Computed values

* clean (100) surface of TiN, reaction [C4H7O]* + MoOCl4 → Cl* + [C4H7O]MoOCl3* at a full inhibitor layer of butanal (bound by butanal → C4H7O* + ½ H2; 5.6 per nm²), 1.78 nm² supercell, gas pressure 10 Pa: transition-state theory on r2SCAN+rVV10 (remark: not checked against measurements; each molecule is taken to wait as the bound ion; no saddle was found; the adsorbed precursor is ionized, so this holds only at about one per cell; the products lie above the transition state; with estimated vibrations) log10 of the forward rate per site in s⁻¹, ignoring the reverse reaction (400 °C) 4.1